{"formula": "a-InGaZnO4 at a low density of 5.53 g/cm³", "case": "In atom (with a share of the trapped electrons; neighbours O at 2.11, 2.25 and 2.32 Å; nearest metal Ga at 3.12 Å; 3.23 Å from the defect) at interstitial H (charge -1; as a hydroxyl; nearest metals Ga at 2.3 Å, Ga at 2.4 Å, Ga at 3.0 Å, Ga at 3.0 Å and Ga at 3.1 Å)", "xc": "r2SCAN meta-GGA", "remark": "such values missed their lab check, which had only other elements; a learned potential made the glass; metals trap two of the electrons, and in HSE06 such forms are almost never as stable as charge +1; includes a lasting rearrangement of the glass", "quadrupole coupling C_Q of ¹¹⁵In [MHz]": 210, "field-gradient asymmetry η": 0.75}